According to r2SCAN+rVV10, the reaction Hacac → acac* + H* (by O-H scission; Hacac = acetylacetone (enol)) on Ru(0001) (clean surface) (1.01 nm² surface unit cell) has a q_B(reacting Ru, TS) from Bader charge analysis of 0.17 e and a q_B(reacting H, TS) from Bader charge analysis of 0.18 e.